Computed values

Task: estimate the DFT-HSE06 result for InTiVCl6 in C2/c.
Answer: sizes of the largest moments within atomic spheres (V) 2.48 μB and sizes of the largest moments within atomic spheres (Ti) 0.84 μB

Q: What does DFT-r2SCAN give for monoclinic K2NaAsO4 in No. 11?
A: The quadrupole coupling size (As) is 13.9 MHz and the highest NQR line (As) is 7.16 MHz.

Task: estimate the DFT-r2SCAN result for monoclinic EuY2F8 in No. 8.
Answer: magnetisation 0.56 T

Task: estimate the DFT-r2SCAN result for monoclinic Ca4PNBr2 in No. 10.
Answer: energy above hull 63 meV/atom, cohesive energy 4.06 eV/atom and density 3.19 g/cm³

Task: estimate the DFT-r2SCAN result for tetragonal LaAu4Ge2 in No. 136.
Answer: interband ε2 (3 eV) 12 and interband ε2 (5 eV) 6.6

Task: estimate the DFT-r2SCAN result for trigonal MgZrTeO6 in No. 163.
Answer: energy above hull 115 meV/atom, cohesive energy 5.28 eV/atom, density 5.22 g/cm³ and formation energy with spin-orbit coupling -2.307 eV/atom

Q: What does DFT-r2SCAN give for tetragonal NbFeRh2 in No. 123?
A: The volume is 14.2 Å³/atom.

Task: estimate the DFT-HSE06 result for tetragonal Cs2Hg6S7 in No. 102.
Answer: calculated least direct gap 1.53 eV, calculated band gap with spin-orbit coupling 1.52 eV and calculated least direct gap with spin-orbit coupling 1.52 eV
In experiments on it, the band gap is 1.63 eV (tetragonal) and the band gap is 1.61 eV.

Q: What does DFT-r2SCAN give for tetragonal Ti6InGa2 in No. 136?
A: The states at the Fermi level is 0.39 per eV per atom.

Task: estimate the DFT-HSE06 result for triclinic NiU3O10 in No. 2.
Answer: calculated band gap 3.41 eV

Task: estimate the DFT-r2SCAN result for tetragonal TiVMo2 in No. 123.
Answer: wavelength (dip in reflectance) 410 nm and reflectance (dip in reflectance) 55 %

Q: What does DFT-r2SCAN give for cubic Mg3Cr2Al18 in No. 227?
A: The net moment is 0.13 μB/atom.